Within isotropic Eliashberg theory in PBEsol, with spin-orbit coupling, the Tl-Bi compound TlBi₂ (P6/mmm, No. 191) is found to have a superconducting critical temperature Tc (isotropic Migdal–Eliashberg, SOC included) of 5.5 K.
Within isotropic Eliashberg theory in PBEsol, with spin-orbit coupling, LaBi2 (C2/m) is found to have a superconducting critical temperature Tc (isotropic Migdal–Eliashberg, SOC included) of 0.1 K.
Within isotropic Eliashberg theory in PBEsol, with spin-orbit coupling, the palladium bismuth telluride Pd₃Bi₅Te (P3m1, No. 156) is found to have a superconducting critical temperature Tc (isotropic Migdal–Eliashberg, SOC included) of 0.3 K.
Within isotropic Eliashberg theory in PBEsol, with spin-orbit coupling, Hf5Zr3Ti (P-62m) is found to have a superconducting critical temperature Tc (isotropic Migdal–Eliashberg, SOC included) of 0.8 K.
the Nb-Bi compound Nb₆Bi (P4/nmm, No. 129) was studied in isotropic Eliashberg theory in PBEsol, with spin-orbit coupling, where its superconducting critical temperature Tc (isotropic Migdal–Eliashberg, SOC included) equals 9.6 K.